Computed values

[r²SCAN] Zr at the Ir(111)‖3C-SiC(111) coincidence interface, SiC being Si-terminated, minimum-energy site, areal solute density 1/0.77 nm⁻², commensurate 4:3 surface cells, θ = 30°, ε(SiC) = 1.9%, 1.9% (remark: an idealized interface, with no sites tried inside the SiC): distance between the zirconium solute and its closest carbon neighbor = 2.48 Å, distance between the zirconium solute and its closest iridium neighbor = 2.70 Å, distance between the zirconium solute and its closest silicon neighbor = 2.84 Å, Bader charge of solute Zr = 1.84 e, Hirshfeld magnetic moment of the zirconium solute = 0.00 μB, Voronoi volume of the Zr solute = 15.2 Å3